When the reaction O-H* + Ti(NMe2)4 → O-Ti(NMe2)3* + HNMe2 (first ligand exchange) on GaAs(110) with OH on every surface Ga and H on every surface As, one per atom (1.35 nm² cell) is calculated with r2SCAN+rVV10, the Ti-O bond length of the newly formed bond in the product is 1.82 angstrom.